Calculated properties

compound; system; method; remark; solution energy, taking up monoclinic TaON and giving off monoclinic ZrO2 [eV per Ta]; size of the change in the vacuum-level discontinuity caused by doping [eV]
freestanding ZrO2 membrane with (101) faces and 6 cation layers, derived from the tetragonal P42/nmc polymorph; indexed on a 3.6 × 3.6 × 5.2 Å cell, bare, doped with 1 Ta for Zr and 1 N for O per 45 Å² cell, dopants in the middle layers; PBEsol on r²SCAN+rVV10 geometries; not checked against measurements; 0.676; 0.09